Calculated properties

La₈CuNi₃O₁₆ [C2/m, #12] was studied in r²SCAN+U (remark: the magnetic order is undecided), where its maximum on-site magnetic moment equals 1.60 μ_B and its spontaneous magnetization equals 0.03 T.